Simulation summary

Task: estimate the DFT-r2SCAN result for the (100) facet of TlCs₂Cl₅ (I4mm) (15.4 Å film).
Answer: surface energy 0.11 J/m²

Task: estimate the PET-MAD-S 1.6 (machine-learned potential) result for Al_Au[0] (5-fold site) in AlZn₄Au₃Ca₂ (P4̄m2) (30-atom cell, from the pure elements).
Answer: formation energy 1.05 eV

Q: What does DFT-r2SCAN give for V_Cu[0] (next to 8 Al and 3 Ru) in Al₆Cu₂CoRu (P3m1) (40-atom cell)?
A: The mean outward shift of the defect site's first shell of neighbours is 0.009 Å and the largest shift of a host atom is 0.078 Å.

Q: What does HISS+SOC give for the (112̄0) facet of Li₂RbSbBr₆ (R3̄) (10.3 Å film)?
A: The electron affinity is 3.59 eV.